First-principles data

| Compound | Symmetry | Case | Functional | Remark | Nearest-neighbor Na-S distance (charge state -1) [Å] |
|---|---|---|---|---|---|
| ordered GeSe0.25S0.75 | No. 2 | Na in an interstitial position (Na_i), ordered phase of the alloy | r2SCAN+rVV10 | the guest may have taken a host atom's site; this charge state isn't settled | 2.72 |